With r2SCAN meta-GGA, we obtain for Ga3Ru(100) [P42/mnm] (2 Ga termination above RuGa2, from the bulk band edges) an electron affinity of 3.90 eV.
With HSE06 hybrid DFT, we obtain for the (110) surface of BaGaSbO5 [C2/c] (ending in O over Ba, from the bulk band edges) an electron affinity of 3.19 eV.
With HSE06 hybrid DFT, we obtain for the (30-1) surface of LaEr3S6 [P21/m] (ending in 2 S over S, from the bulk band edges) (remark: 4f levels left out) an electron affinity of 4.83 eV.
Calculations on the (20-1) surface of CuMg2O3 [C2/m] (ending in O over Mg, from the bulk band edges) with r2SCAN meta-GGA yield an electron affinity of 3.15 eV.
With HSE06 hybrid DFT, we obtain for the (001) surface of Ba2MnTaO6 [I4/mmm] (ending in MnTaO4 over O, from the bulk band edges) an electron affinity of 3.83 eV.
With r²SCAN+U+rVV10, we obtain for the (11-1) surface of NiRe2O8 [C2/m] (ending in O over O and O, from the bulk band edges) an electron affinity of 4.74 eV.
Calculations on the (10-17) surface of Ca4MgSe5 [R-3m] (ending in half a plane of Mg over Se, from the bulk band edges) with HSE06 hybrid DFT yield an electron affinity of 2.22 eV.
Calculations on stannite InZn2CuS4(101) (a half-occupied layer of Cu termination above S, from the bulk band edges) with r2SCAN meta-GGA yield an electron affinity of 4.38 eV.